formula  space group  theory  result
MoKCs₂F₆  Fm-3m, No. 225  DD-PBE0  computed widest gap near the Fermi level 6.912 eV; computed gap between filled and empty levels 6.912 eV; largest spin moment on one atom 2.030 μB
CoTaGe  F-43m, No. 216  HISS  computed widest gap near the Fermi level 1.931 eV; computed gap between filled and empty levels 1.931 eV